Computed values

Crystal, Case, Method, Remark, Stable charge with the Fermi level at the VBM of amorphous In2O3 [e]
single oxygen vacancy with an added NH unit near the amorphous HfO2/amorphous In2O3 heterointerface, 2.4 Å into the a-In2O3 from interface 1, HSE06, one site in one model; shallow levels aren't counted; the passivant doesn't stay bonded at the defect; the defect moves or rebonds away from this site; includes a wider rearrangement of the stack; a more oxidized form may be more stable, 6